Simulation summary

## CuAu-I ordered In0.5Ga0.5As (No. 115), Si atom occupying a Ga lattice site (SiGa), In/Ga alternating (001) planes as a model of a mostly random alloy, q = +1, D_2d site symmetry
RPBE at r2SCAN's lattice results
average distance between the defect Si and its 4 neighbouring As atoms in a supercell of 64 lattice sites sampled at a single k-point: 2.407 Å